According to r²SCAN+rVV10, zinc-blende BePo (space group F-43m) has an electrons' distance to the next band at their edge of 0.91 eV, a holes' least distance to the next band, among the states near their edge of 0.00 eV, a hole mass in the lightest direction of 0.36 mₑ, a hole mass in the heaviest direction of 0.36 mₑ, a distance from the holes' edge to the other spin's of 0.00 eV and a holes' distance to the next band at their edge of 0.00 eV.
At the r²SCAN level, Y2Te5O13 (space group P-1, No. 2) shows an electrons' distance to the next band at their edge of 0.18 eV, a holes' least distance to the next band, among the states near their edge of 0.09 eV, a hole mass in the lightest direction of 1.38 mₑ, a hole mass in the heaviest direction of 6.11 mₑ, a distance from the holes' edge to the other spin's of 0.00 eV and a holes' distance to the next band at their edge of 0.26 eV.
At the r²SCAN+rVV10 level, SrAs2O6 (space group P-31m, No. 162) shows an electrons' distance to the next band at their edge of 1.74 eV, a holes' least distance to the next band, among the states near their edge of 0.01 eV, a hole mass in the lightest direction of 5.79 mₑ, a hole mass in the heaviest direction of 6.56 mₑ, a distance from the holes' edge to the other spin's of 0.00 eV and a holes' distance to the next band at their edge of 0.19 eV.
According to r²SCAN+rVV10, BiGaO3 (space group Pcca) has an electrons' distance to the next band at their edge of 1.86 eV, a holes' least distance to the next band, among the states near their edge of 0.09 eV, a hole mass in the lightest direction of 1.32 mₑ, a hole mass in the heaviest direction of 1.90 mₑ, a distance from the holes' edge to the other spin's of 0.00 eV and a holes' distance to the next band at their edge of 0.55 eV.
According to r²SCAN, YBi15O24 (space group Pm) has an electrons' distance to the next band at their edge of 0.52 eV, a holes' least distance to the next band, among the states near their edge of 0.02 eV, a hole mass in the lightest direction of 3.24 mₑ, a hole mass in the heaviest direction of 5.63 mₑ, a distance from the holes' edge to the other spin's of 0.00 eV and a holes' distance to the next band at their edge of 0.05 eV.
At the r²SCAN+rVV10 level, Ba2CdSe3 (space group Pnma) shows an electrons' distance to the next band at their edge of 0.15 eV, a holes' least distance to the next band, among the states near their edge of 0.00 eV, a hole mass in the lightest direction of 0.75 mₑ, a hole mass in the heaviest direction of 3.04 mₑ, a distance from the holes' edge to the other spin's of 0.00 eV and a holes' distance to the next band at their edge of 0.06 eV.
According to r²SCAN+rVV10, BiGeTe3 (space group P-31m, No. 162) has an electrons' distance to the next band at their edge of 0.68 eV, a holes' least distance to the next band, among the states near their edge of 0.56 eV, a hole mass in the lightest direction of 0.29 mₑ, a hole mass in the heaviest direction of 0.75 mₑ, a distance from the holes' edge to the other spin's of 0.00 eV and a holes' distance to the next band at their edge of 0.72 eV.
At the r²SCAN level, ZnBeSi2N4 (space group Pc, No. 7) shows an electrons' distance to the next band at their edge of 1.26 eV, a holes' least distance to the next band, among the states near their edge of 0.00 eV, a hole mass in the lightest direction of 0.69 mₑ, a hole mass in the heaviest direction of 3.12 mₑ, a distance from the holes' edge to the other spin's of 0.00 eV and a holes' distance to the next band at their edge of 0.00 eV.
At the r²SCAN+rVV10 level, CdSiAsP (space group I212121, No. 24) shows an electrons' distance to the next band at their edge of 0.42 eV, a holes' least distance to the next band, among the states near their edge of 0.17 eV, a hole mass in the lightest direction of 0.27 mₑ, a hole mass in the heaviest direction of 0.53 mₑ, a distance from the holes' edge to the other spin's of 0.00 eV and a holes' distance to the next band at their edge of 0.22 eV.
According to r²SCAN, low-pressure Mg3BN3 has an electrons' distance to the next band at their edge of 0.55 eV, a holes' least distance to the next band, among the states near their edge of 0.00 eV, a hole mass in the lightest direction of 2.20 mₑ, a distance from the holes' edge to the other spin's of 0.00 eV and a holes' distance to the next band at their edge of 0.00 eV.
According to r²SCAN, tetragonal SiS2 (space group I-42d, No. 122) has an electrons' distance to the next band at their edge of 1.25 eV, a holes' least distance to the next band, among the states near their edge of 0.19 eV, a hole mass in the lightest direction of 1.32 mₑ, a hole mass in the heaviest direction of 1.43 mₑ, a distance from the holes' edge to the other spin's of 0.00 eV and a holes' distance to the next band at their edge of 0.58 eV.
According to r²SCAN+rVV10, NaAlMo2O8 (space group C2/c, No. 15) has an electrons' distance to the next band at their edge of 0.22 eV, a holes' least distance to the next band, among the states near their edge of 0.00 eV, a hole mass in the lightest direction of 4.68 mₑ, a hole mass in the heaviest direction of 8.77 mₑ, a distance from the holes' edge to the other spin's of 0.00 eV and a holes' distance to the next band at their edge of 0.09 eV.
According to r²SCAN, Al2SiSe (space group I-42d, No. 122) has an electrons' distance to the next band at their edge of 0.08 eV, a holes' least distance to the next band, among the states near their edge of 0.00 eV, a hole mass in the lightest direction of 0.52 mₑ, a hole mass in the heaviest direction of 0.80 mₑ, a distance from the holes' edge to the other spin's of 0.00 eV and a holes' distance to the next band at their edge of 0.45 eV.
According to r²SCAN+rVV10, Sc3GaO6 (space group R-3, No. 148) has an electrons' distance to the next band at their edge of 0.29 eV, a holes' least distance to the next band, among the states near their edge of 0.00 eV, a hole mass in the lightest direction of 3.16 mₑ, a hole mass in the heaviest direction of 4.35 mₑ, a distance from the holes' edge to the other spin's of 0.00 eV and a holes' distance to the next band at their edge of 0.20 eV.
At the r²SCAN+rVV10 level, Tl3TaSe4 (space group I-43m) shows an electrons' distance to the next band at their edge of 0.15 eV, a holes' least distance to the next band, among the states near their edge of 0.20 eV, a hole mass in the lightest direction of 0.83 mₑ, a hole mass in the heaviest direction of 0.83 mₑ, a distance from the holes' edge to the other spin's of 0.00 eV and a holes' distance to the next band at their edge of 0.41 eV.
According to r²SCAN, Ba3(AsO4)2 (space group R-3m, No. 166) has an electrons' distance to the next band at their edge of 0.78 eV, a holes' least distance to the next band, among the states near their edge of 0.00 eV, a hole mass in the lightest direction of 2.10 mₑ, a hole mass in the heaviest direction of 6.74 mₑ, a distance from the holes' edge to the other spin's of 0.00 eV and a holes' distance to the next band at their edge of 0.00 eV.
According to r²SCAN, high-temperature BaGeO3 has an electrons' distance to the next band at their edge of 1.23 eV, a holes' least distance to the next band, among the states near their edge of 0.00 eV, a hole mass in the lightest direction of 4.80 mₑ, a hole mass in the heaviest direction of 10.2 mₑ, a distance from the holes' edge to the other spin's of 0.00 eV and a holes' distance to the next band at their edge of 0.00 eV.
At the r²SCAN+rVV10 level, TlCr3S5 (space group C2/m) shows an electrons' distance to the next band at their edge of 0.28 eV, a holes' least distance to the next band, among the states near their edge of 0.41 eV, a hole mass in the lightest direction of 0.69 mₑ, a hole mass in the heaviest direction of 2.74 mₑ, a distance from the holes' edge to the other spin's of 0.43 eV and a holes' distance to the next band at their edge of 0.58 eV.
At the r²SCAN level, wurtz-kesterite Cu2ZnSiS4 shows an electrons' distance to the next band at their edge of 0.52 eV, a holes' least distance to the next band, among the states near their edge of 0.01 eV, a hole mass in the lightest direction of 1.12 mₑ, a hole mass in the heaviest direction of 2.07 mₑ, a distance from the holes' edge to the other spin's of 0.00 eV and a holes' distance to the next band at their edge of 0.04 eV.
At the r²SCAN+rVV10 level, CsCd(NO3)Cl2 (space group P63/mmc, No. 194) shows an electrons' distance to the next band at their edge of 0.09 eV, a holes' least distance to the next band, among the states near their edge of 0.00 eV, a hole mass in the lightest direction of 25.22 mₑ, a hole mass in the heaviest direction of 29.42 mₑ, a distance from the holes' edge to the other spin's of 0.00 eV and a holes' distance to the next band at their edge of 0.00 eV.
At the r²SCAN+rVV10 level, zircon-type NbBO4 shows an electrons' distance to the next band at their edge of 0.97 eV, a holes' least distance to the next band, among the states near their edge of 0.38 eV, a hole mass in the lightest direction of 1.57 mₑ, a hole mass in the heaviest direction of 4.64 mₑ, a distance from the holes' edge to the other spin's of 0.00 eV and a holes' distance to the next band at their edge of 0.48 eV.
According to r²SCAN+rVV10, ZnZrNb2O8 (space group P2) has an electrons' distance to the next band at their edge of 0.26 eV, a holes' least distance to the next band, among the states near their edge of 0.17 eV, a hole mass in the lightest direction of 2.34 mₑ, a hole mass in the heaviest direction of 9.35 mₑ, a distance from the holes' edge to the other spin's of 0.00 eV and a holes' distance to the next band at their edge of 0.38 eV.